Simulation summary

thermal ALD cycle RhH(PF3)4/purge/O2/purge/H2/purge for Rh growth on Rh(111), doses: 10 Pa for 2 s then 100 Pa for 10 s then 100 Pa for 10 s, with 5 s purges by a mean-field microkinetic model on r2SCAN+rVV10//rev-vdW-DF2 (worse than guessing on published processes) (remark: this model missed its lab check; the slab's lower magnetic state isn't used; unlimited, CVD-like growth from an endless supply of gas, with solid Rh2P favoured; the precursor alone deposits more if its residues can form a compound) -> net areal density of Rh atoms added per cycle at 200 °C 1.1 atoms/nm²
thermally driven atomic layer deposition of RhSi on RhSi(011) (MnP prototype, b < a < c, Si termination) with the Rh(CH2CHCH2)(CO)2 half-cycle followed by the Si2H6 half-cycle, doses: 10 Pa for 2 s then 100 Pa for 10 s, with 5 s purges by a mean-field microkinetic model on RPBE//rev-vdW-DF2 (worse than guessing on published processes) (remark: this model missed its lab check; growth from the precursor alone may be false; the model has no sink for the precursor's carbon, so any that stays limits growth; unlimited, CVD-like growth from an endless supply of gas, with solid C favoured) -> net areal density of Rh atoms added per cycle at 300 °C 10 atoms/nm², net areal density of Si atoms added per cycle at 300 °C 10 atoms/nm²